Computed values

* AuLaO2 (space group R-3m): hybrid DFT (HSE06) theoretical energy gap 3.71 eV
* 3-fold V_O with two dopant neighbors in La-doped HfO2 at Δμ(O) = −2 eV: r²SCAN (Freysoldt) (remark: Fermi level 2 eV below the conduction edge) defect formation energy 3.59 eV